{"compound": "atomic H adsorbed on Rh(111) precovered with 7.0 Cl per nm²", "system": "1.01 nm² cell", "method": "r²SCAN+rVV10//rev-vdW-DF2", "remark": "the same calculation in rev-vdW-DF2 missed its lab check on clean surfaces; the slab's lower magnetic state isn't used", "ΔE_form, H₂(g) reference [eV]": -0.34, "adsorption energy relative to that on the clean surface (positive = destabilized) [eV]": 0.30}
{"compound": "PO adsorbate on Ir(211)", "method": "RPBE//rev-vdW-DF2", "remark": "the same calculation in rev-vdW-DF2 missed its lab check", "ΔE_f (vs. H₂O(g), PH₃(g), H₂(g)) [eV]": -1.91}
{"compound": "SiCl₂CH₃ adsorbed on Ru/Si-terminated CsCl-type RuSi(110)", "method": "rev-vdW-DF2", "remark": "this method missed its lab check", "formation energy ΔE_f with respect to gaseous CH₄, SiH₄, HCl and H₂ [eV]": -2.92}
{"compound": "cyclo[C(CHCH3)CCHCHCH] adsorbed on Si-terminated NiSi2(111)", "method": "r²SCAN+rVV10//rev-vdW-DF2", "remark": "the same calculation in rev-vdW-DF2 missed its lab check", "ΔE_form (ref. CH₄(g) and H₂(g)) [eV]": 7.73}
{"compound": "adsorbed CoCl on the Si-terminated (111) surface of CoSi₂ at a preadsorbed Si coverage of 16.1 atoms nm⁻²", "system": "1.12 nm² cell", "method": "optB88-vdW//rev-vdW-DF2", "remark": "the same calculation in rev-vdW-DF2 missed its lab check on clean surfaces", "formation energy relative to Co(s), HCl(g) and H₂(g) [eV]": -0.89, "adsorption energy relative to that on the clean surface (positive = destabilized) [eV]": 0.29}
{"compound": "O interstitial in amorphous In-Ga-O (In:Ga = 2:1)", "system": "at a site where it rests at charge 0 as a peroxide ion, with O bonded to Ga at 1.90 Å, In at 2.28 Å, and O bonded to Ga at 1.89 Å, In at 2.48 Å, Fermi level at the conduction band minimum, against ½O2", "method": "DD-PBE0", "remark": "a learned potential made the glass; not checked against measurements, and a related check on crystals missed; one site in one model", "ΔE_f (charge 0) [eV]": 0.80, "ΔE_f (charge -2) [eV]": -1.19}
{"compound": "N on O's site in amorphous InGaZnO4 of low density (4.75 g/cm³)", "system": "at an O site originally bonded to Ga at 1.86 Å, Ga at 1.89 Å, In at 2.23 Å, Fermi level at the conduction band minimum, against ½N2 and ½O2", "method": "DD-PBE0", "remark": "a learned potential made the glass; not checked against measurements, and a related check on crystals missed; one site in one model; includes a lasting rearrangement of the glass", "ΔE_f (charge +1) [eV]": 6.12}
{"compound": "Ta(N(CH3)2)3N adsorbed on N-terminated ε-TaN(10-11)", "method": "rev-vdW-DF2", "remark": "this method missed its lab check", "formation energy relative to Ta(s), CH₄(g), NH₃(g) and H₂(g) [eV]": 0.27}